Simulation summary

Within LDA, Sn3Pb3Si2 (space group P3m1, #156) (+1% biaxial strain parallel to (0001)) is found to have a DOS near EF (about ±0.2 eV) of 0.170 states/eV per atom, an E(ε) − E(0) of 1.948 meV/atom and a mean in-plane normal stress in the tension-positive convention of 0.976 GPa.

Within r2SCAN, SbInSe2 (space group R-3m) (remark: without LO-TO splitting) is found to have a highest phonon wavenumber at q = 0 (without LO–TO splitting) of 146 cm-1.

Within PBEsol, TiNiCu (space group Cmcm, #63) is found to have a ρ_calc of 7.604 g/cm³, a mean NN distance of 2.516 Å, a lattice parameter along the a axis of 2.651 Å, a cell parameter along the b axis of 13.35 Å, a lattice parameter c of 4.198 Å and an average Ni-site bond length (10 nearest neighbors) of 2.551 Å.

Nb3W (space group Fm-3m, #225) was studied in PBEsol, where its Debye temperature derived from elastic moduli equals 264.4 K.